Simulation summary

Q: What does PBEsol (partly with r²SCAN force constants) + T-matrix and Boltzmann transport give for Ge on Ga's site in zinc-blende GaP [F-43m] (charge +1, no free-carrier scattering) (remark: the same calculation in r2SCAN missed its lab check on dopants that give free carriers; the defect's scattering is probably a little low)?
A: The κ_lat(300 K) at a defect concentration of 1×10¹⁷ cm⁻³ is 96.9 W/(m·K), the lattice thermal conductivity κL (300 K, 1e18 defects/cm³) is 96.8 W/(m·K), the lattice thermal conductivity at room temperature for a defect concentration of 1 × 10¹⁹ cm⁻³ is 95.9 W/(m·K), the κL at room temperature with 1 × 10²⁰ defects/cm³ is 88.5 W/(m·K) and the kL (300 K, defect conc. 1e21 cm⁻³) is 59.5 W/(m·K).

Task: estimate the PBEsol result for Ge-substituted Hf0.5Zr0.5O2 (monoclinic, P21/c) with a Ge cation fraction of 25% (zero pressure, one Hf12Zr12Ge8O64 SQS) (remark: not checked against measurements; the monoclinic phase is strongly distorted).
Answer: orientationally averaged ε∞ 5.06

Task: estimate the r²SCAN+rVV10 result for a shorted capacitor of tetragonal (P4mm) BaTiO3 (001) between Pt(001) electrodes (25 cation planes thick, ending in TiO2, fcc Pt strained to fit the film, abrupt single-domain model, planes counted from the interface that the polarization points away from) (remark: not checked against measurements).
Answer: local density of states at the Fermi energy in cation plane 1 0.12 per eV per cation, local density of states at the Fermi energy in cation plane 2 0.0077 per eV per cation, local density of states at the Fermi energy in cation plane 3 0.0096 per eV per cation, local density of states at the Fermi energy in cation plane 4 0.00021 per eV per cation, local density of states at the Fermi energy in cation plane 5 0.00068 per eV per cation and local density of states at the Fermi energy in cation plane 6 8.7e-06 per eV per cation

Q: What does r²SCAN+rVV10 give for SiCl4 adsorbed on bare anatase TiO2(101) (coverage 0.86 per nm², intact) (remark: at best metastable, as a reacted form is lower in r2SCAN+rVV10)?
A: The adsorption-induced deformation energy of the surface is 0.02 eV, the ΔE_def of the adsorbate is 0.02 eV, the ΔE_int of the deformed adsorbate and slab is -0.70 eV, the non-local van der Waals contribution to the adsorption energy is -0.38 eV, the adsorption-induced change in zero-point energy is 0.02 eV and the highest normal-mode wavenumber of the adsorbate in the harmonic approximation is 630 cm-1.